Calculated properties

C12H14Br2CdN2 (P21/c) / r2SCAN+rVV10 / average net Bader charge per N atom -1.33 e / average net Bader charge per H atom 0.06 e / average net Bader charge per Cd atom 1.15 e / average net Bader charge per C atom 0.16 e / average net Bader charge per Br atom -0.63 e
FrKSnO3 (C2/c) / DFT-HSE06 / calculated energy band gap 3.46 eV
ScCrAs2 (R-3m) / DFT-r2SCAN / ε2^inter(3 eV) 14 / ε2^inter(5 eV) 9.9
CsHSeO4 (P21/c) / DFT-r2SCAN / average net Bader charge per Cs atom 0.93 e / average net Bader charge per H atom 0.65 e / average net Bader charge per Se atom 2.93 e / average net Bader charge per O atom -1.13 e
Ba2Mg3Al (R-3m) / DFT-r2SCAN / wavelength at the reflectance minimum 440 nm / reflectivity at the dip 50 %
C20H20I3N4O2Re (P-1) / r2SCAN+rVV10 / average net Bader charge per N atom -1.34 e / average net Bader charge per H atom 0.10 e / average net Bader charge per Re atom 2.43 e / average net Bader charge per C atom 0.18 e / average net Bader charge per O atom -0.98 e / average net Bader charge per I atom -0.25 e
MgSn3 (P63/mmc) / DFT-r2SCAN / principal EFG component Vzz at the Mg site 0.16 ×10²¹ V/m² / EFG asymmetry parameter η at the Mg site 0.00 / Mg quadrupolar coupling magnitude 0.783 MHz / Mg NQR frequency ν_NQR (highest line) 0.235 MHz / principal EFG component Vzz at the Sn site -3.57 ×10²¹ V/m² / EFG asymmetry parameter η at the Sn site 0.29
YMn6Ge6 (P6/mmm) / DFT-r2SCAN / G-modulus 96.3 GPa / Young's modulus 233 GPa / Poisson's ratio 0.21 / mass density 7.49 g/cm³ / bulk modulus 132 GPa / universal anisotropy factor AU 0.12